- melt-quenched amorphous Hf$_{0.53}$Ta$_{0.36}$Ti$_{0.11}$O$_{2.18}$: r2SCAN with HSE06's shift (remark: a learned potential made the glass) computed Tauc gap 4.59 eV, index of refraction at 633 nm 2.143